Calculated properties

compound; space group; method; result
Na2SrNpCl8; P2/m; r²SCAN+rVV10; "electron effective mass along [101] 11 mₑ; electron effective mass m_e* along the b direction 13 mₑ"
Ba4OSe3; Pmm2; r²SCAN+rVV10; "electron effective mass along a 0.32 mₑ; electron effective mass m_e* along the b direction 0.36 mₑ; m_e* along c 1.4 mₑ"